Computed values

DFT-r2SCAN gives 19H-SiC in P3m1, no. 156 (-1.5% biaxial strain in the (0001) plane) an ε_zz (z normal to the (0001) plane) of 0.264 %.

DFT-PBEsol predicts that TaNbCN in P-6m2 (+1% biaxial strain in the (0001) plane) has an ε_zz (z normal to the (0001) plane) of -0.307 %.

DFT-PBEsol predicts that LiNbO3-type SnMnO3 (-4.5% biaxial strain in the (0001) plane) has an ε_zz (z normal to the (0001) plane) of 5.465 %.

rev-vdW-DF2 gives W2Ta2Se5Te3 in P3m1, no. 156 (+1.5% biaxial strain in the (0001) plane) an ε_zz (z normal to the (0001) plane) of -0.616 %.

DFT-PBE gives Si7C4Ge3 in R3m, no. 160 (-1.5% biaxial strain in the (0001) plane) an ε_zz (z normal to the (0001) plane) of 0.944 %.

DFT-r2SCAN gives ZnCdTe2 in P3m1, no. 156 (-1% biaxial strain in the (0001) plane) an ε_zz (z normal to the (0001) plane) of 0.629 %.

DFT-PBE gives SbFeNi2O6 in R3 (+1% biaxial strain in the (0001) plane) an ε_zz (z normal to the (0001) plane) of -1.008 %.

DFT (LDA) predicts that Al2InGa2N5 in R3m, no. 160 (-2% biaxial strain in the (0001) plane) has an ε_zz (z normal to the (0001) plane) of 0.708 %.

DFT-PBE predicts that GaInO3 in P6_3/mmc, no. 194 (+1.6% biaxial strain in the (0001) plane) has an ε_zz (z normal to the (0001) plane) of -1.524 %.

DFT-PBEsol predicts that NiAs-type ScTe in P63/mmc (+2% biaxial strain in the (0001) plane) has an ε_zz (z normal to the (0001) plane) of -2.318 %.

DFT-PBEsol predicts that Cr2Mo4CN5 in P3m1, no. 156 (-1.2% biaxial strain in the (0001) plane) has an ε_zz (z normal to the (0001) plane) of 0.724 %.

DFT-PBE predicts that HfMg2GeO6 in R3, no. 146 (+0.75% biaxial strain in the (0001) plane) has an ε_zz (z normal to the (0001) plane) of -0.491 %.

DFT-PBEsol predicts that Al2Mo3Nb3 in R32, no. 155 (+1% biaxial strain in the (0001) plane) has an ε_zz (z normal to the (0001) plane) of -0.951 %.

DFT (LDA) gives TaTiHfN3 in P-3m1, no. 164 (-0.75% biaxial strain in the (0001) plane) an ε_zz (z normal to the (0001) plane) of 0.689 %.

PBE+D3(BJ) predicts that Al4Se3S in P3m1 (-0.8% biaxial strain in the (0001) plane) has an ε_zz (z normal to the (0001) plane) of 0.431 %.

r²SCAN+D3(BJ) gives GaIn3Se3S in P3m1, no. 156 (+2% biaxial strain in the (0001) plane) an ε_zz (z normal to the (0001) plane) of -1.325 %.